Relaxed structures from a DFT study of Nb on W's site in free-standing monolayer WSe2 (2H) under 2% biaxial compression

They can include metastable forms and reference structures, such as a clean host or a free molecule. Learned potentials proposed many of the starting structures, and made any amorphous part.

A slab (NbSe72W35, charge +1), relaxed in HSE06:
108
Lattice="19.3288 0 0 -9.6644 16.7392 0 0 0 19" pbc="T T F"
Se -0.003 1.894 7.803
Se 3.226 1.864 7.813
Se 6.449 1.859 7.811
Se 9.661 1.859 7.812
Se 12.884 1.861 7.814
Se 16.114 1.855 7.831
Se 11.276 4.649 7.815
Se -1.615 4.672 7.798
Se 1.615 4.659 7.816
Se 4.832 4.65 7.817
Se 8.055 4.652 7.812
Se 14.493 4.651 7.813
Se -3.221 7.442 7.816
Se -0.001 7.443 7.815
Se 3.223 7.446 7.809
Se 6.444 7.438 7.813
Se 9.662 7.437 7.813
Se 12.885 7.442 7.812
Se -4.83 10.227 7.812
Se -1.61 10.233 7.811
Se 1.61 10.228 7.812
Se 4.826 10.224 7.809
Se 8.053 10.228 7.817
Se 11.278 10.223 7.81
Se -6.438 13.013 7.818
Se -3.215 13.015 7.808
Se -0.004 13.016 7.811
Se 3.218 13.017 7.816
Se 6.435 13.009 7.813
Se 9.662 13.014 7.815
Se -8.023 15.79 7.785
Se -4.826 15.808 7.82
Se -1.608 15.808 7.812
Se 1.608 15.807 7.815
Se 4.81 15.801 7.798
Se 8.022 15.793 7.804
W 3.22 0.006 9.5
W 6.452 0.001 9.5
W 9.664 -0.001 9.5
W 12.887 -0.001 9.5
W -1.607 2.841 9.5
W 1.624 2.798 9.5
W 4.84 2.784 9.5
W 8.054 2.793 9.5
W 11.27 2.785 9.5
W 14.494 2.792 9.5
W -0.008 5.581 9.5
W 3.222 5.596 9.5
W 6.444 5.579 9.5
W 9.666 5.578 9.5
W 12.886 5.585 9.5
W 16.107 5.577 9.5
W -4.832 8.37 9.5
W -1.611 8.379 9.5
W 1.612 8.37 9.5
W 4.833 8.368 9.5
W 8.053 8.368 9.5
W 11.272 8.366 9.5
W -3.221 11.159 9.5
W 0.001 11.158 9.5
W 3.22 11.156 9.5
W 6.429 11.15 9.5
W 9.674 11.154 9.5
W 12.887 11.15 9.5
W -4.816 13.939 9.5
W -1.611 13.948 9.5
W 1.602 13.944 9.5
W 8.047 13.931 9.5
W 11.273 13.946 9.5
W 4.83 13.955 9.5
Nb -9.644 16.728 9.5
W 6.399 16.709 9.5
Se -0.003 1.894 11.197
Se 3.226 1.864 11.187
Se 6.449 1.859 11.189
Se 9.661 1.859 11.188
Se 12.883 1.861 11.186
Se 16.114 1.855 11.169
Se 11.276 4.649 11.185
Se -1.615 4.672 11.202
Se 1.615 4.659 11.184
Se 4.832 4.65 11.183
Se 8.055 4.652 11.188
Se 14.493 4.651 11.187
Se -3.221 7.442 11.184
Se -0.001 7.443 11.185
Se 3.223 7.446 11.191
Se 6.444 7.438 11.187
Se 9.662 7.437 11.187
Se 12.885 7.442 11.188
Se -4.831 10.227 11.188
Se -1.61 10.233 11.189
Se 1.61 10.229 11.188
Se 4.826 10.224 11.191
Se 8.053 10.228 11.183
Se 11.278 10.223 11.19
Se -6.438 13.013 11.181
Se -3.215 13.015 11.192
Se -0.004 13.016 11.189
Se 3.218 13.017 11.184
Se 6.435 13.009 11.187
Se 9.662 13.014 11.185
Se -8.023 15.79 11.215
Se -4.826 15.808 11.18
Se -1.608 15.808 11.188
Se 1.608 15.807 11.185
Se 4.81 15.801 11.202
Se 8.022 15.793 11.196
